DFT results

DFT-r2SCAN gives Cs2GeS3 (C2/m) an avg. distance from Ge to its 4 NNs of 2.234 angstrom.
DFT-r2SCAN predicts that Ge3Pb (No. 12) has an avg. distance from Ge to its 4 NNs of 2.568 angstrom.
DFT-r2SCAN predicts that Ba4SnGeSeS7 (P1) has an avg. distance from Ge to its 4 NNs of 2.254 angstrom.
r²SCAN+D3(BJ) gives GeS4Se4Si3 (No. 44) an avg. distance from Ge to its 4 NNs of 2.290 angstrom.